Computed values

F2/NiAl(110), clean surface, coverage 1.08 per nm², reacted: split into 2 × F (on Al), 1 F-F bond opened | RPBE (remark: the same calculation in r2SCAN+rVV10 missed its lab check) | energy of reactive adsorption from the gas phase, negative for exothermic adsorption: -6.82 eV
GeCl4(ads) on clean Ru(0001), coverage 0.99 per nm², reacted: split into GeCl (on Ru) and 3 × Cl (on Ru), 3 Ge-Cl bonds opened | rev-vdW-DF2 (remark: the same calculation in r2SCAN+rVV10 missed its lab check) | energy of reactive adsorption from the gas phase, negative for exothermic adsorption: -5.79 eV
MgCp2 adsorbed on dried amorphous SiO2, with strained, exposed Si and 1.4 free OH per nm², coverage 0.69 per nm², reacted: split into MgC5H5 (on O) and C5H5 (on Si), 5 Mg-C bonds opened | RPBE-D3//r²SCAN+rVV10 (remark: the same calculation in r2SCAN+rVV10 missed its lab check; one small patch, and a learned potential made the glass; the surface is metastable, as it has a lower form; other products may be lower) | energy of reactive adsorption from the gas phase, negative for exothermic adsorption: -2.38 eV
Si(OEt)4 adsorbed on bare W(110), coverage 0.88 per nm², reacted: split into SiC6H15O3 (on W) and C2H5O (on W), 1 Si-O bond opened | r²SCAN+rVV10 (remark: this method missed its lab check; other products may be lower) | energy of reactive adsorption from the gas phase, negative for exothermic adsorption: -3.04 eV
H2S adsorbate on a bare (001)-oriented slab of β-Mo2N-structured tetragonal W2N, coverage 0.68 per nm², reacted: split into S (on W) and 2 × H (on W), 2 S-H bonds opened | r²SCAN+rVV10 (remark: this method missed its lab check; the clean slab may have lower forms; the surface is metastable, as it has a lower form; other products may be lower) | energy of reactive adsorption from the gas phase, negative for exothermic adsorption: -4.33 eV
acetylacetone (enol) adsorbed on Si(100)-(2×1), with one H on each dimer atom, coverage 0.85 per nm², reacted: C5H9O2 (with H from the surface, on Si) | RPBE-D3//r²SCAN+rVV10 (remark: not checked against measurements; other products may be lower) | energy of reactive adsorption from the gas phase, negative for exothermic adsorption: -0.87 eV
HCl adsorbed on hydroxylated hexagonal La2O3(0001), with 10.0 OH per nm², coverage 0.83 per nm², reacted: split into Cl (on La) and H (on O), 1 Cl-H bond opened | ωB97M-V//r²SCAN+rVV10 (remark: not checked against measurements; one of several forms of this termination; the surface is metastable, as it has a lower form; other products may be lower) | energy of reactive adsorption from the gas phase, negative for exothermic adsorption: -2.15 eV
SiH3NMe2 adsorbate on the bare Co(0001) surface, coverage 1.19 per nm², reacted: split into SiC2H8N (on Co) and H (on Co), 1 Si-H bond opened | vdW-DF2 (remark: the same calculation in r2SCAN+rVV10 missed its lab check; other products may be lower) | energy of reactive adsorption from the gas phase, negative for exothermic adsorption: -1.07 eV